First-principles data

At the rev-vdW-DF2//r2SCAN+rVV10 level, dicobalt hexacarbonyl tert-butylacetylene adsorbed on α-cristobalite SiO2(101) with 2.4 OSiMe3 and 2.4 OH per nm² (coverage 0.61 per nm², intact) (remark: not checked against measurements; one of several forms of this termination) shows an E_ads (negative for stable adsorption) of -0.55 eV.